Calculated properties

* barium (110) on rock salt-structured calcium oxide (110): r2SCAN+rVV10 with HSE06 band edges electron barrier 1.05 eV
* P63/mmc Ti2AlN(0001) on Fd-3m C(111): r2SCAN+rVV10 with HSE06 band edges (remark: this method failed a lab check: a barrier's change between two metals on one substrate) electron barrier 4.31 eV, hole barrier 0.991 eV
* tin (100) contact to single-layer gallium telluride: r2SCAN+rVV10 with HSE06 band edges (remark: this method failed a lab check: a barrier's change between two contacts, against spectra) electron barrier 0.643 eV, hole barrier 1.48 eV
* nickel monoaluminide (110) on zirconia (001) (tetragonal zirconia type): r2SCAN+rVV10 with HSE06 band edges electron barrier 1.03 eV
* film of Ti2AlN (0001) on tetragonal germanium dioxide (100), lattice match 3: r2SCAN+rVV10 with HSE06 band edges (remark: this method failed a lab check: a barrier's change between two metals on one substrate) electron barrier -0.208 eV, hole barrier 3.96 eV
* erbium antimonide/aluminum antimonide (110) contact: r2SCAN with HSE06 band edges (remark: this method failed a lab check: a barrier's change between two contacts on one III–V crystal; this method failed a lab check: a barrier's change between two nitrides or other such compounds on Si or Ge; 4f levels left out) electron barrier 1.07 eV, hole barrier 0.503 eV
* nickel (001) on X2 oxyorthosilicate-structured yttrium orthosilicate (−111): r2SCAN+rVV10 with HSE06 band edges electron barrier 2.79 eV
* film of molybdenum phosphide (0001) on copper gallium telluride (110): r2SCAN+rVV10 with HSE06 band edges (remark: this method failed a lab check: a barrier's change between two metals on one substrate) electron barrier 1.07 eV, hole barrier 0.125 eV